Calculated properties

Calculations on a Cl atom (bonded to Mo; Cl-Mo 2.30 Å; one of 2 alike) of intact adsorbed MoOCl4 on dried amorphous SiO2 surface with strained, exposed Si and a free OH density of 1.4 nm⁻² (θ = 0.69 nm⁻²) with r2SCAN on r2SCAN+rVV10 geometries (remark: one small patch, and a learned potential made the glass; the surface is metastable, as it has a lower form; at best metastable, as a reacted form is lower; less sure, as electrons probably drifted into a level that the hole pulls down) yield a QTAIM charge of Cl in the presence of the core hole, including the hole's charge of 0.11 e and a Bader electrons gained by the adsorbate upon core-hole creation (overestimates the charge transfer) of 0.18.
Calculations on Cl trapped at a vacancy of Al in NiAl in Pm-3m (Cl next to 8 Ni and 5 Al) with r2SCAN yield a partial charge on chlorine from Bader analysis of -0.71 e and a QTAIM atomic basin volume of Cl of 15.4 Å^3.